Within vdW-DF-cx, IrCo₅ (space group C2/m) (remark: doubtful: it includes the strain energy of another functional's geometry) is found to have an energy of formation of 0.05 eV per atom.
hafnium oxide (space group Pca2₁) was studied in r2SCAN+D3(BJ)-ATM (remark: doubtful: it includes the strain energy of another functional's geometry), where its energy of formation equals -3.81 eV per atom. When HfO2 (phase not stated) is measured, the formation enthalpy is -266 kcal/mol (298 K).